Simulation summary

| Crystal | System | Method | Remark | Quadrupole coupling C_Q of ⁶⁷Zn [MHz] |
|---|---|---|---|---|
| InGaZnO4 in the amorphous phase | Zn atom (bonded to 4 O; 3.82 Å from the defect) at interstitial H (charge -1; as a hydroxyl; nearest metals Zn at 2.3 Å, Zn at 2.5 Å, Ga at 2.6 Å, Zn at 2.6 Å and Ga at 2.7 Å) | HSE06 on r2SCAN geometries | such values missed their lab check; a learned potential made the glass; metals trap two of the electrons, and in HSE06 such forms are almost never as stable as charge +1 | 22.6 |